First-principles data

ZnAlAsS (R3m) by DFT-r2SCAN => r2SCAN electron-phonon coupling constant λ at a doping of 0.1 holes per atom 0.45, Allen–Dynes log-average phonon frequency (0.1 holes/atom, r2SCAN) 14.7 meV, superconducting critical temperature T_c at a hole doping of 0.1 per atom (anisotropic theory, r2SCAN) 1.3 K, superconducting critical temperature T_c at a hole concentration of 0.1 per atom in r2SCAN 1.0 K
HfSe2S (P21/m, #11) by DFT-r2SCAN => r2SCAN electron-phonon coupling constant λ at a doping of 0.1 holes per atom 2.35, Allen–Dynes log-average phonon frequency (0.1 holes/atom, r2SCAN) 3.1 meV, superconducting critical temperature T_c at a hole doping of 0.1 per atom (anisotropic theory, r2SCAN) 8.5 K, superconducting critical temperature T_c at a hole concentration of 0.1 per atom in r2SCAN 8.3 K
HgZn3Te4 (Pmn21) by DFT-r2SCAN => r2SCAN electron-phonon coupling constant λ at a doping of 0.1 holes per atom 0.25, Allen–Dynes log-average phonon frequency (0.1 holes/atom, r2SCAN) 7.6 meV, superconducting critical temperature T_c at a hole doping of 0.1 per atom (anisotropic theory, r2SCAN) 0.0 K, superconducting critical temperature T_c at a hole concentration of 0.1 per atom in r2SCAN 0.0 K
ordered Hg0.25Cd0.75Se (P-43m, #215) by DFT-r2SCAN => r2SCAN electron-phonon coupling constant λ at a doping of 0.1 holes per atom 0.21, Allen–Dynes log-average phonon frequency (0.1 holes/atom, r2SCAN) 6.4 meV, superconducting critical temperature T_c at a hole doping of 0.1 per atom (anisotropic theory, r2SCAN) 0.0 K, superconducting critical temperature T_c at a hole concentration of 0.1 per atom in r2SCAN 0.0 K
hexagonal GeSb4Te7 by DFT-r2SCAN => r2SCAN electron-phonon coupling constant λ at a doping of 0.1 holes per atom 0.69, Allen–Dynes log-average phonon frequency (0.1 holes/atom, r2SCAN) 6.9 meV, superconducting critical temperature T_c at a hole doping of 0.1 per atom (anisotropic theory, r2SCAN) 2.6 K, superconducting critical temperature T_c at a hole concentration of 0.1 per atom in r2SCAN 2.6 K
CuPt-ordered Ga0.5Al0.5As by DFT-r2SCAN => r2SCAN electron-phonon coupling constant λ at a doping of 0.1 holes per atom 0.36, Allen–Dynes log-average phonon frequency (0.1 holes/atom, r2SCAN) 17.3 meV, superconducting critical temperature T_c at a hole doping of 0.1 per atom (anisotropic theory, r2SCAN) 0.3 K, superconducting critical temperature T_c at a hole concentration of 0.1 per atom in r2SCAN 0.3 K
Sn2TeS (P21/m) by DFT-r2SCAN => r2SCAN electron-phonon coupling constant λ at a doping of 0.1 holes per atom 0.63, Allen–Dynes log-average phonon frequency (0.1 holes/atom, r2SCAN) 8.1 meV, superconducting critical temperature T_c at a hole doping of 0.1 per atom (anisotropic theory, r2SCAN) 2.3 K, superconducting critical temperature T_c at a hole concentration of 0.1 per atom in r2SCAN 2.3 K
HgAg2GeS4 (Pc, #7) by DFT-r2SCAN => r2SCAN electron-phonon coupling constant λ at a doping of 0.1 holes per atom 0.56, Allen–Dynes log-average phonon frequency (0.1 holes/atom, r2SCAN) 8.0 meV, superconducting critical temperature T_c at a hole doping of 0.1 per atom (anisotropic theory, r2SCAN) 1.5 K, superconducting critical temperature T_c at a hole concentration of 0.1 per atom in r2SCAN 1.3 K
ordered InAs0.875P0.125 (F-43m, #216) by DFT-r2SCAN => r2SCAN electron-phonon coupling constant λ at a doping of 0.1 holes per atom 0.28, Allen–Dynes log-average phonon frequency (0.1 holes/atom, r2SCAN) 11.0 meV, superconducting critical temperature T_c at a hole doping of 0.1 per atom (anisotropic theory, r2SCAN) 0.0 K, superconducting critical temperature T_c at a hole concentration of 0.1 per atom in r2SCAN 0.0 K
As2Se3 (C2/m) by DFT-r2SCAN => r2SCAN electron-phonon coupling constant λ at a doping of 0.1 holes per atom 0.53, Allen–Dynes log-average phonon frequency (0.1 holes/atom, r2SCAN) 8.7 meV, superconducting critical temperature T_c at a hole doping of 0.1 per atom (anisotropic theory, r2SCAN) 1.5 K, superconducting critical temperature T_c at a hole concentration of 0.1 per atom in r2SCAN 1.3 K
AlZnSbTe (R3m, #160) by DFT-r2SCAN => r2SCAN electron-phonon coupling constant λ at a doping of 0.1 holes per atom 0.38, Allen–Dynes log-average phonon frequency (0.1 holes/atom, r2SCAN) 12.9 meV, superconducting critical temperature T_c at a hole doping of 0.1 per atom (anisotropic theory, r2SCAN) 0.4 K, superconducting critical temperature T_c at a hole concentration of 0.1 per atom in r2SCAN 0.3 K
stannite ZnCu2GeS4 (I-42m, #121) by DFT-r2SCAN => r2SCAN electron-phonon coupling constant λ at a doping of 0.1 holes per atom 0.31, Allen–Dynes log-average phonon frequency (0.1 holes/atom, r2SCAN) 17.1 meV, superconducting critical temperature T_c at a hole doping of 0.1 per atom (anisotropic theory, r2SCAN) 0.1 K, superconducting critical temperature T_c at a hole concentration of 0.1 per atom in r2SCAN 0.1 K